First-principles data

compound  symmetry  system  functional  result
P2O3  P21/c  -  HSE  calculated smallest valence-to-conduction band separation at the same k-point 4.41 eV
ThSrAsP  F-43m  -  r2SCAN+rVV10  ρ 6.23 g/cm^3; energy above the lowest-energy combination of other phases 3 meV atom⁻¹; crystal binding energy relative to isolated atoms 5.33 eV per atom
HfNiLi2O4  P2/m  -  r2SCAN+U  maximum magnetic moment on an individual atom 1.68 Bohr magnetons; net magnetization 0.00 T; energy gain of the FM state over the most stable alternative spin configuration -3 meV per magnetic atom
AlZr3C  Cmcm  -  r²SCAN  ρ 5.70 g/cm^3; energy above the lowest-energy combination of other phases 2 meV atom⁻¹; crystal binding energy relative to isolated atoms 6.34 eV per atom; DOS at the Fermi level 0.67 per eV per atom
Tl2SiTe4  Pnma  temperature: 300  Boltzmann equation in r2SCAN+rVV10  r2SCAN Boltzmann-equation mean phonon linewidth relative to frequency at 300 K 10.86 %
Hf3N4  Pnma  temperature: 300  Boltzmann equation in PET-MAD, on a structure that the potential relaxed and DFT didn't  orientationally averaged κ_ph at T = 300 K from the BTE with MLIP force constants 5.19 W m-1 K-1; lattice thermal conductivity along the most conductive direction at 300 K from the Boltzmann transport equation with a machine-learned potential 8.57 W m-1 K-1; smallest principal value of the MLIP-based BTE lattice thermal conductivity tensor at 300 K 3.41 W m-1 K-1; κ_L,max/κ_L,min at 300 K (MLIP, BTE) 2.51; mean lattice contribution to the thermal conductivity at 300 K with all elements monoisotopic (Boltzmann equation, machine-learnt potential) 5.20 W m-1 K-1; avg. phonon linewidth/frequency (300 K, BTE, ML potential) 2.86 %
TiV3C4  R-3m  -  r²SCAN  mean atomic volume 9 Å³ per atom
InBi4S7  Cm  (2 0 1)-oriented surface  r2SCAN+rVV10  surface energy γ 0.2 J/m^2